DFT results

PtPd4RuSi3 (Pm, #6)
functional: PBEsol
mean Ru-site bond distance (CN = 11): 2.733 Å